Simulation summary

1. reaction Ru(cod)(CO)3(g) + 2 CH3OH(g) → Ru(s) + 4 C2H4(g) + 2 HCHO(g) + 3 CO(g), cod: 1,5-cyclooctadiene: CCSD(T) with measured sublimation enthalpies ΔH_r at 298 K 4.53 eV
2. reaction Mo(acac)3(g) + 15/4 CH3OH(g) → Mo(s) + 39/4 CO(g) + 9 CH4(g), acac: acetylacetonate: ωB97M-V with measured sublimation enthalpies (remark: this method missed its lab check) ΔH_r at 298 K 2.29 eV
3. reaction Rh(acac)(CO)2(g) + 27/4 O2(g) → Rh(s) + 7 CO2(g) + 7/2 H2O(g), acac: acetylacetonate: ωB97M-V with measured sublimation enthalpies (remark: this method missed its lab check) ΔH_r at 298 K -30.27 eV